DFT results

We ran HSE06 on ordered Mg0.5Cd0.5Cr2Se4 (F-43m) (in the ferromagnetic phase) and found that its calculated E_g is 1.33 eV.
We ran HSE06@PBE on HfZrO4 (Pc) (+1.5% biaxial strain in the (001) plane) and found that its calculated E_g is 5.61 eV.
When murdochite-type Ni6MnO8 (Fm-3m) is calculated with GGA-PBE (remark: not the ground state), the calculated E_g is 0.00 eV.
When In2GeSiO7 (Cm) is calculated with HSE06, the calculated E_g is 4.27 eV.